Simulation summary

Task: estimate the r²SCAN result for TaNb8 [I4/mmm].
Answer: a 9.914 Å, c-axis lattice parameter 3.299 Å, calculated density 9.466 g cm⁻³, mean nearest-neighbor separation 2.855 Å and minimum nearest-neighbour distance 2.851 Å

Q: What does PBEsol give for Rh substituting for Al in Pt3Al [P4/mbm] (1 in 8)?
A: The substitution energy is 3.80 eV.

Q: What does HSE06 give for a (101̄0)-oriented Co₃PtNi₃ surface [P6₃/m, #176] (film 11.5 angstroms in thickness)?
A: The work function φ is 4.20 eV.

Task: estimate the MACE-MPA-0 (machine-learned potential) result for AgZnCdTlS₄ [I4̄, #82].
Answer: bulk modulus K 49 GPa